Formula	Case	Method	Remark	Shortest bond length between an Ti atom of the adsorbate and an W atom of the surface [Å]
TiCl4(ads) on the clean (001) surface of tetragonal W2N isotypic with β-Mo2N	coverage 0.68 per nm², intact	rev-vdW-DF2	the surface is metastable, as it has a lower form	2.83